## Ga₄Al₄P₆S₃ (Cmc2₁, orthorhombic)
r2SCANh results
theoretical band gap: 2.89 eV

## (130) Hf₂ZrN₄ surface (Cmcm, orthorhombic)
r2SCAN results
surface energy: 1.76 J/m²

## HfO2 (I4/m)
PBE0 results
electronic permittivity: 3.08
lowest optical vibration at Γ: 12 cm⁻¹
highest vibration at Γ, with the longitudinal shift: 815 cm⁻¹
experimental value: HfO2 (phase not stated): electronic permittivity 4 (from refractive index squared)

## LiMgBr₃ (R3̄, rhombohedral)
r2SCAN+rVV10 results
shear modulus: 15 GPa
Young's modulus: 39 GPa